crystal & symmetry & case & theory & calculated minimum direct band gap [eV] \\
\hline
AlGaInSb$_3$ & No. 156 & - & DFT-HSE06 & 0.435 \\
GeO$_7$SiY$_2$ & No. 8 & ε = +3% along [001], all other strain components zero & DFT (LDA) & 4.234 \\
In3GaSe4 & - & sheet & HSE06@PBE & 2.512 \\
CdZnO2 & P3m1 & at 10 GPa & DFT-HSE06 & 1.490 \\